DFT results

compound & case & functional & remark & decadic logarithm of the forward rate coefficient in s⁻¹ at 200 °C & decadic logarithm of the forward rate coefficient in s⁻¹ at 300 °C & decadic logarithm of the forward rate coefficient in s⁻¹ at 400 °C & log10 of the backward rate constant in site⁻¹ s⁻¹ at 300 °C and unit coverages \\
\hline
CCHCO* dissociation into CHC* and CO* on Ir(100) & - & harmonic transition-state theory on optB88-vdW//rev-vdW-DF2 & the same calculation in rev-vdW-DF2 missed its lab check on barriers & 10.7 & 11.1 & 11.4 & -1.1 \\
the reaction CCHCHC* → CHCHC* + C* on Ru(0001) precovered with 9.8 O per nm² & 1.02 nm² cell & harmonic transition-state theory on r²SCAN+rVV10//rev-vdW-DF2 & the same calculation in rev-vdW-DF2 missed its lab check on clean surfaces' barriers; the barrier may be too high, as the path starts above the reactants' lowest state & -9.8 & -5.9 & -3.1 & 4.2 \\